Calculated properties

[DFT (PBEsol)] Au₄AgSn₃ (space group Pmm2), -2% uniaxial deformation along [001] (remark: without LO-TO splitting): top zone-centre optical mode = 174 cm^-1
[HSE12s] Cs₂RbKF₄ (space group P2/m): computed band gap = 7.89 eV